DFT results

compound  symmetry  system  theory  calculated band gap E_g [eV]  experiment
ordered In₀.₇₅Ga₀.₂₅P₀.₇₅As₀.₂₅  Amm2  -  GAM  0.57  -
cubic perovskite lead titanate  -  -  HSE12  3.09  -
ordered MgGeAs₀.₅P₁.₅  C2  -  HSE06  2.06  -
SrCa₂Al₂As₄  C2/m  -  HISS  1.17  -
CoPS (cobalt phosphosulfide)  Pmn2₁  -1% [100] uniaxial strain  HSE06  1.07  unstrained CoPS (pyrite-type derivative, tetragonal): band gap = 0.4 eV (298 K)
CsRbAgSb  Ama2  -  evGW@r²SCAN  2.36  -
Gd₂Si₂O₇ (gadolinium pyrosilicate)  C2/m  biaxial ε_∥ = +1.5%, (100) plane  PBEsol  3.39  -
HfSnGe2O8  P2/m  -  DD-r²SCANH  4.31  -